Calculated properties

* Ga3As2Sb (space group Imm2, no. 44): HSE06@PBE calculated E_g (direct) 0.739 eV
* AgBiS2 (11-20) (space group R-3m, no. 166), 4.0 Å thick: GGA-PBEsol surface energy σ 0.33 J m-2
* LuTaS2Se2 (space group Pm, no. 6), freestanding sheet, 1 monolayer: DFT-LDA calculated band gap 0.00 eV
* β-Si3N4 (0001) (space group P6_3/m, no. 176), 7.3 Å thick: MACE-MPA-0 (machine-learned potential) surface energy σ 2.74 J m-2 [experiment: Si3N4 (phase not stated): mean surface energy 1.8 J/m² (clean powder)]
* B-type Y2O3 (100), 4.5 Å thick: GGA-PBEsol average nearest-neighbor distance ⟨d_NN⟩ 2.178 angstrom, slab thickness between the outermost nuclei 3.618 angstrom, minimum nearest-neighbour distance 2.144 angstrom
* Mn9InGa2 (space group P-62m, no. 189): r2SCAN meta-GGA (remark: doubtful: it includes the strain energy of another functional's geometry) ΔE_mix vs. P-6m2 Mn3Ga and P-6m2 Mn3In 186.9 meV/atom
* TaAg3 (111) (space group Pm-3m, no. 221), 7.2 Å thick: WC (remark: doubtful: it includes the strain energy of another functional's geometry) surface energy σ 1.26 J m-2
* PbSe (space group Cmcm, no. 63), freestanding sheet, layer count 2: rev-vdW-DF2 E_vac − E_CBM 3.56 eV [experiment: PbSe (Fm-3m): electron affinity 4.2 eV]
* MnPS3, freestanding sheet: GGA-PBEsol (remark: not the ground state) maximum site-projected spin moment 4.147 μ_B
* ordered Ta0.25Nb0.75P (space group Pmm2, no. 25): r2SCAN meta-GGA electronic DOS in a window of about ±0.4 eV centered on the Fermi energy 0.274 states/eV per atom
* ordered PtGe0.5Si0.5 (100) (space group Pmn2_1, no. 31), 5.5 Å thick: GGA-PBEsol vacuum work function 4.85 eV
* AlH3 (space group R-3c), (11-20) surface, 4.4 Å film: HSE06 hybrid DFT E_vac − E_CBM 2.97 eV